Calculated properties

Formula & System & Theory & Remark & Reaction energy to the final state, referenced to neutral DB + free H2 molecule + h⁺ at EV of 4H-SiC [eV] \\
\hline
C dangling bond back-bonded to three Si atoms near the interface of SiO2 on the polar (0001) and (000-1) faces of 4H-SiC & 0.8 Å into the 4H-SiC from interface 2, the C face, (000-1), of 4H-SiC against SiO2, total charge +1, reaction: among the atoms of C-H + H in a bond of the channel, a step that breaks C-H and Si-H and forms C-H and C-Si & HSE06 & one path at one site in one model; the products have a lower arrangement; this method missed its lab check & -1.97 \\